DFT results

1. B2 TiPd (Pm-3m), at 2.5 GPa: SCAN density of states within about 0.2 eV of the Fermi level 1.343 states/eV per atom, mean Fermi velocity 3.869 10⁵ m/s
2. rhombohedral Au$_{5}$Ge (R32): optB88-vdW density of states within about 0.2 eV of the Fermi level 0.304 states/eV per atom